amorphous-phase Ga<sub>2</sub>O<sub>3</sub>, H atom (neighbours Ga at 1.55 Å (which has 3 O); nearest O at 2.30 and 2.65 Å) at an O vacancy holding two H (charge 0; as two H on metals; the missing O was bonded to 3 Ga; nearest metals Ga at 1.7 Å, Ga at 2.1 Å, Ga at 2.9 Å, Ga at 3.2 Å and Ga at 3.5 Å)
functional: HSE06 on r2SCAN geometries
remark: such values missed their lab check, which had only other elements; a learned potential made the glass
²H quadrupolar coupling constant (C_Q): 0.075 MHz
asymmetry parameter η of the electric field gradient tensor: 0.13

amorphous In-Zn-O with In:Zn = 2:1, In atom (bonded to 6 O; 3.66 Å from the defect) at interstitial H (charge -1; as H on metal; nearest metals Zn at 1.6 Å, Zn at 2.2 Å, Zn at 2.7 Å, In at 2.8 Å and Zn at 3.0 Å)
functional: HSE06 on r2SCAN geometries
remark: such values missed their lab check, which had only other elements; a learned potential made the glass; usually not the lowest form at this charge; includes a lasting rearrangement of the glass
C_Q(¹¹⁵In): 169 MHz

ordered In<sub>0.5</sub>Ga<sub>0.5</sub>As, In PKA, single 10.9 eV PKA trajectory in CuAu-ordered zinc blende, 144-atom cell, T = 0 K, struck atom bonded to 4 As, kicked about 3° off [111] and 2° from the nearest bond, line passing 0.1 Å from the As atom 2.6 Å ahead
functional: RPBE on r2SCAN geometries
remark: not checked against measurements
max. PE over trajectory frames (perfect lattice taken as zero): 7.94 eV

VCl<sub>4</sub> + SiHCl<sub>3</sub> → V(SiCl<sub>3</sub>)Cl<sub>3</sub> + HCl (silylation, gas phase)
functional: PBE0-D3(BJ)//ωB97X-D3(BJ)
remark: not checked against measurements
ΔH of reaction at 298 K: 98.7 kJ/mol

amorphous In-Ga-Zn-O (In:Ga:Zn = 1:3:2), O atom (bonded to 1 In, 2 Ga and 1 Zn; 3.83 Å from the defect) at an O vacancy with one H 3.9 Å away (charge -1; as H on metal; the missing O was bonded to 1 Ga and 3 Zn; the metals nearest to the vacant site are Ga at 1.6 Å, Zn at 1.6 Å, Ga at 2.0 Å, Ga at 3.2 Å and Ga at 3.3 Å)
functional: r²SCAN
remark: not checked against measurements; a learned potential made the glass; it may ionize in a larger cell; metals trap two of the electrons, and in HSE06 such forms are almost never as stable as charge +1; without the cell's charged background, about 0.2 eV higher per unit of positive charge; with the core hole its sign may differ
O 1s XPS binding energy shift (initial-state approximation) referenced to the mean of all O sites in the defect-free film: 0.02 eV
initial-state O 1s core-level shift (CLS) from the same atom's binding energy in the pristine structure: 0.01 eV

substitutional P on Si sites at the (101) twin boundary of C54-TiSi<sub>2</sub>, 1 solute atom per 0.80 nm², axes chosen with a < b < c
functional: RPBE
remark: not checked against measurements
solute segregation energy to the energetically preferred site from a substitutional site in bulk TiSi<sub>2</sub> (negative if bound): 0.08 eV

rutile GeO2 (P42/mnm) with Sb on 6.25% of the Ge sites (2.2×10²¹ cm⁻³), periodic array of neutral dopants, at the undoped r2SCAN lattice, no spin-orbit coupling
functional: TASK on r2SCAN geometries
remark: the same calculation in HSE06 missed its lab check
calculated change in E<sub>g</sub> on adding as many electrons to the undoped host in jellium: -0.020 eV
absorption-edge blueshift for the pristine host with as many added electrons and a uniform compensating background: 1.791 eV
optical effective mass of the undoped host with the same number of electrons added in a jellium background: 0.559 m_e
unscreened plasma energy ħω_p of the undoped host at the same electron density in jellium: 2.35 eV

amorphous In-Ga-Zn-O (In:Ga:Zn = 4:1:1), H atom (neighbours In at 1.85 Å (which has 4 O), In at 2.09 Å (5 O); nearest O at 2.69 and 2.76 Å) at interstitial H (charge -1; as H on metal; nearest metals In at 1.8 Å, In at 2.1 Å, Zn at 3.0 Å, In at 3.1 Å and In at 3.4 Å)
functional: HSE06 on r2SCAN geometries
remark: such values missed their lab check, which had only other elements; a learned potential made the glass; usually not the lowest form at this charge
²H quadrupolar coupling constant (C_Q): 0.051 MHz
asymmetry parameter η of the electric field gradient tensor: 0.29

17.7 O per nm² adsorbed on fully H-capped Ge(110) (one H on every topmost Ge), periodic surface cell, 1.36 nm² in area
functional: HSE06//r2SCAN+rVV10
remark: a rebuilt layer, which a real surface needn't reach; r2SCAN+rVV10 missed its lab check on level shifts
valence-band maximum (VBM) of the upper half-slab on the absolute vacuum scale: -7.43 eV
LUMO energy of the top half of the slab with respect to the vacuum level: -5.04 eV

HfO2 (Pca21), Al on Hf's site next to Sc on Hf's site, charge -1, spin 1/2, about C1 symmetry, nucleus: O with 1 Al at 1.99 Å and 2 Hf at 2.05 to 2.17 Å, 2.32 Å from the atom with the most spin
functional: r2SCAN on HSE06 geometries
remark: this charge is never the stable one; the electron may be partly the host's own
eQV_zz/h at the ¹⁷O nucleus: -2.50 MHz
net unpaired spin inside the atomic Voronoi polyhedron: 0.215 electrons

amorphous In-Ga-Zn oxide (In:Ga:Zn = 1:1:2), Zn atom (bonded to 4 O at 1.86 to 2.01 Å), defect-free, quenched sample 8
functional: LAK on r2SCAN geometries
remark: such values missed their lab check; a learned potential made the glass
zinc-67 quadrupolar coupling C_Q: -17.9 MHz

diffusion of the pair of substitutional S and a vacancy on Si sites along the coincidence interface of C54 TiSi2(001) with two sheets of graphene, matched at 1:4 surface cells, rotated by 0.1°, graphene strained by -2.8% and -3.4%, with a the shortest axis and c the longest
functional: rev-vdW-DF2
remark: the same calculation in r2SCAN missed its lab check; an idealized interface
point-defect segregation energy from bulk TiSi<sub>2</sub> (negative if exothermic): -2.67 eV

interstitial O near the interface of amorphous HfO2 on amorphous In3GaZn2O8, 5.4 Å into the amorphous In3GaZn2O8 from interface 2, bonded to 2 O at charge +2, bonded to 2 In + 1 Zn at charge -2
functional: HISS
remark: one site in one model; its depth differs with its charge; the same calculation in HSE06 missed its lab check
E(+2/0) − E<sub>V</sub>, with E<sub>V</sub> of amorphous In<sub>3</sub>GaZn<sub>2</sub>O<sub>8</sub>: 1.14 eV

aluminum antimonide (F-43m), titanium dopant on an aluminum site (TiAl), q = -1, 2 unpaired spins, without phonon-carrier scattering
functional: r2SCAN + T-matrix and Boltzmann transport
remark: this method missed its lab check on dopants that give free carriers; the defect's scattering is probably a little low; leaves out scattering by the defect's spin or reorientation
lattice thermal conductivity at room temperature for a defect concentration of 1 × 10¹⁷ cm⁻³: 62.7 W/mK
κ<sub>lat</sub>(300 K) at a defect concentration of 1×10¹⁸ cm⁻³: 61.7 W/mK
lattice thermal conductivity (LTC) with 1 × 10^19 defects/cm^3 at room temperature: 53.9 W/mK
lattice thermal conductivity (LTC) with 1 × 10^20 defects/cm^3 at room temperature: 30.9 W/mK
phononic thermal conductivity at room temperature with 1 × 10²¹ defects per cubic centimetre: 11.5 W/mK

amorphous In-Ga-Zn oxide (In:Ga:Zn = 3:2:1), O atom (neighbours Ga at 1.85 Å (which has 4 O), In at 2.19 Å (6 O), In at 2.22 Å (4 O); 3.24 Å from the defect) at an O vacancy (charge 0; the missing O was bonded to 3 In and 1 Zn; nearest metals In at 1.9 Å, Zn at 1.9 Å, In at 2.1 Å, In at 3.2 Å and Zn at 3.5 Å)
functional: HSE06 ΔSCF on r2SCAN geometries
remark: not checked against measurements; a learned potential made the glass; it may ionize in a larger cell
E<sub>B</sub>(O 1s) − ⟨E<sub>B</sub>(O 1s, defect-free film)⟩: -0.71 eV

a-InGaZnO<sub>4</sub> obtained at a quenching rate of 270 K ps⁻¹, In atom (bonded to 6 O; 2.57 Å from the defect) at an O vacancy with one H 4.0 Å away (charge -1; as H on metal; the missing O was bonded to 2 In and 1 Ga; the metals nearest to the vacant site are Zn at 1.7 Å, In at 2.0 Å, In at 2.5 Å, Zn at 3.0 Å and Ga at 3.5 Å)
functional: r²SCAN
remark: such values missed their lab check, which had only other elements; a learned potential made the glass; it may ionize in a larger cell; metals trap two of the electrons, and in HSE06 such forms are almost never as stable as charge +1; the sign means little, as η is near 1
C_Q(¹¹⁵In): -305 MHz
asymmetry parameter η of the electric field gradient tensor: 0.99